At the TASK level, an O vacancy close to the o-Hf0.5Zr0.5O2(100)/a-SiO2 heterointerface (z = 4.4 Å into a-SiO2 (z = 0 at interface 1), bonding neighbors: 2 Si) (remark: one site in one model; shallow levels aren't counted) shows a lowest-energy charge state with the Fermi level at the valence-band maximum of orthorhombic Hf0.5Zr0.5O2 of 2 e and a thermodynamically stable charge state at E_F = E_CBM of orthorhombic Hf0.5Zr0.5O2 of 0.00 e.